formula & symmetry & method & result \\
\hline
C11H9ClN4O4 & P-1, No. 2 & r²SCAN+rVV10 & electron DOS mass m_de 11 mₑ; 300 K effective density of conduction-band states N_C 8.9e+20 cm⁻³; CB1–CB2 separation 0.01 eV; effective mass of a hole (m*_h) 13 mₑ; density of states effective mass of holes 11 mₑ; effective density of states for holes at T = 300 K 9.5e+20 cm⁻³ \\
Sc2HfZn3 & P4/mmm, No. 123 & r²SCAN & scandium site moment 0.09 Bohr magnetons; hafnium site moment 0.12 Bohr magnetons \\